Calculated properties

formula  symmetry  theory  remark  result
Sc4IrPt2Zn  No. 166  PET-OMAD-S (machine-learned potential)  -  elastic constant C44 36.43 GPa; Poisson's ratio (Hill average) 0.341; longitudinal speed of sound in a polycrystal 4.343 km/s; transverse speed of sound in a polycrystal 2.131 km/s; elastic Debye temperature 276.4 K
RuCo3Ag  R3m  MACE-MPA-0 (machine-learned potential)  -  elastic constant C44 61.37 GPa; Poisson's ratio (Hill average) 0.298; longitudinal speed of sound in a polycrystal 5.447 km/s; transverse speed of sound in a polycrystal 2.919 km/s; elastic Debye temperature 411.5 K
LiNbRhGa  No. 216  DFT-PBEsol  -  elastic constant C44 121.3 GPa; Poisson's ratio (Hill average) 0.289; longitudinal speed of sound in a polycrystal 5.842 km/s; transverse speed of sound in a polycrystal 3.184 km/s; elastic Debye temperature 439.2 K
Cu2SnP2  No. 164  PET-MAD-S 1.6 (machine-learned potential)  -  elastic constant C44 53.24 GPa; Poisson's ratio (Hill average) 0.313; longitudinal speed of sound in a polycrystal 4.804 km/s; transverse speed of sound in a polycrystal 2.508 km/s; elastic Debye temperature 327.2 K
W3Mo4  No. 139  DFT-PBEsol  -  elastic constant C44 123.7 GPa; Poisson's ratio (Hill average) 0.301; longitudinal speed of sound in a polycrystal 5.792 km/s; transverse speed of sound in a polycrystal 3.091 km/s; elastic Debye temperature 412.5 K
Hf5Cd3  No. 123  PET-OMat-S (machine-learned potential)  -  elastic constant C44 64.03 GPa; Poisson's ratio (Hill average) 0.292; longitudinal speed of sound in a polycrystal 3.436 km/s; transverse speed of sound in a polycrystal 1.861 km/s; elastic Debye temperature 221.4 K
CaNiO  No. 131  DFT-r2SCAN  -  elastic constant C44 38.23 GPa; Poisson's ratio (Hill average) 0.284; longitudinal speed of sound in a polycrystal 6.320 km/s; transverse speed of sound in a polycrystal 3.471 km/s; elastic Debye temperature 473.6 K
MnGe2  No. 139  DFT-HSE06  doubtful  elastic constant C44 19.04 GPa; Poisson's ratio (Hill average) 0.315; longitudinal speed of sound in a polycrystal 3.867 km/s; transverse speed of sound in a polycrystal 2.010 km/s; elastic Debye temperature 259.6 K
Co2B3  No. 194  PET-OMat-S (machine-learned potential)  -  elastic constant C44 217.7 GPa; Poisson's ratio (Hill average) 0.283; longitudinal speed of sound in a polycrystal 8.368 km/s; transverse speed of sound in a polycrystal 4.601 km/s; elastic Debye temperature 763.1 K
Co5Pd  No. 164  MACE-MPA-0 (machine-learned potential)  -  elastic constant C44 81.29 GPa; Poisson's ratio (Hill average) 0.284; longitudinal speed of sound in a polycrystal 5.768 km/s; transverse speed of sound in a polycrystal 3.168 km/s; elastic Debye temperature 461.5 K
CaRhPtSi2  No. 119  SevenNet-l3i5 (machine-learned potential)  -  elastic constant C44 42.40 GPa; Poisson's ratio (Hill average) 0.356; longitudinal speed of sound in a polycrystal 4.761 km/s; transverse speed of sound in a polycrystal 2.251 km/s; elastic Debye temperature 291.7 K
SrPdSb  No. 194  PET-OMat-S (machine-learned potential)  -  elastic constant C44 19.68 GPa; Poisson's ratio (Hill average) 0.352; longitudinal speed of sound in a polycrystal 3.520 km/s; transverse speed of sound in a polycrystal 1.681 km/s; elastic Debye temperature 185.7 K
Cs2LuScTe4  No. 166  SevenNet-0 (machine-learned potential)  -  elastic constant C44 9.28 GPa; Poisson's ratio (Hill average) 0.297; longitudinal speed of sound in a polycrystal 2.612 km/s; transverse speed of sound in a polycrystal 1.404 km/s; elastic Debye temperature 138.8 K
ZrNi2Cd3  No. 191  PET-OMat-S (machine-learned potential)  -  elastic constant C44 47.31 GPa; Poisson's ratio (Hill average) 0.330; longitudinal speed of sound in a polycrystal 4.398 km/s; transverse speed of sound in a polycrystal 2.218 km/s; elastic Debye temperature 281.5 K
NaBaTeF  No. 129  PET-MAD-S 1.6+D3(BJ) (machine-learned potential)  -  elastic constant C44 22.83 GPa; Poisson's ratio (Hill average) 0.266; longitudinal speed of sound in a polycrystal 3.508 km/s; transverse speed of sound in a polycrystal 1.980 km/s; elastic Debye temperature 218.8 K
Ba4SbTe2Br  I4/mmm  PET-OMAD-S+D3(BJ) (machine-learned potential)  -  elastic constant C44 8.03 GPa; Poisson's ratio (Hill average) 0.283; longitudinal speed of sound in a polycrystal 3.169 km/s; transverse speed of sound in a polycrystal 1.743 km/s; elastic Debye temperature 169.9 K
BaNiCu2  No. 166  PET-OMat-S (machine-learned potential)  -  elastic constant C44 8.44 GPa; Poisson's ratio (Hill average) 0.337
Ba3Au2Hg2Sb4  No. 164  PET-OMAD-S (machine-learned potential)  -  elastic constant C44 13.29 GPa; Poisson's ratio (Hill average) 0.314; longitudinal speed of sound in a polycrystal 2.880 km/s; transverse speed of sound in a polycrystal 1.499 km/s; elastic Debye temperature 159.6 K
CsRbPtCl4Br2  No. 119  PET-OMat-S (machine-learned potential)  -  elastic constant C44 6.30 GPa; Poisson's ratio (Hill average) 0.222; longitudinal speed of sound in a polycrystal 1.965 km/s; transverse speed of sound in a polycrystal 1.175 km/s; elastic Debye temperature 120.6 K
Ca3SeO6  No. 148  SevenNet-l3i5 (machine-learned potential)  -  elastic constant C44 37.64 GPa; Poisson's ratio (Hill average) 0.302; longitudinal speed of sound in a polycrystal 6.659 km/s; transverse speed of sound in a polycrystal 3.544 km/s; elastic Debye temperature 504.6 K
Rb2K2MgBi2  No. 166  MACE-MPA-0 (machine-learned potential)  -  elastic constant C44 2.77 GPa; Poisson's ratio (Hill average) 0.343; longitudinal speed of sound in a polycrystal 2.238 km/s; transverse speed of sound in a polycrystal 1.094 km/s; elastic Debye temperature 98.90 K
chromium titanium aluminum carbide (TiCr2AlC2)  No. 194  PET-OMat-S (machine-learned potential)  -  elastic constant C44 131.6 GPa; Poisson's ratio (Hill average) 0.197; longitudinal speed of sound in a polycrystal 7.849 km/s; transverse speed of sound in a polycrystal 4.823 km/s; elastic Debye temperature 713.3 K
Cd6ZnS3Te4  No. 160  PET-MAD-S 1.6 (machine-learned potential)  -  elastic constant C44 11.16 GPa; Poisson's ratio (Hill average) 0.357; longitudinal speed of sound in a polycrystal 3.491 km/s; transverse speed of sound in a polycrystal 1.647 km/s; elastic Debye temperature 178.0 K
ordered Cd0.25Zn0.75Se  No. 121  PET-MAD-S 1.6 (machine-learned potential)  -  elastic constant C44 34.47 GPa; Poisson's ratio (Hill average) 0.307; longitudinal speed of sound in a polycrystal 4.117 km/s; transverse speed of sound in a polycrystal 2.173 km/s; elastic Debye temperature 250.3 K